DFT results

V2Fe4Ni5Pt [I4mm]
functional: SevenNet-0 (machine-learned potential)
E_form: -0.12 eV atom⁻¹